Calculations on the reaction Co(iPr-amd)* → Co* + iPr-amd* on Si-terminated CoSi2(111) (iPr-amd: N,N'-diisopropylacetamidinate) with optB88-vdW//rev-vdW-DF2 (remark: the same calculation in rev-vdW-DF2 missed its lab check; the saddle has no imaginary mode on a rigid slab) yield an ETS − EIS, with the adsorbed reactant as initial state of 1.16 eV.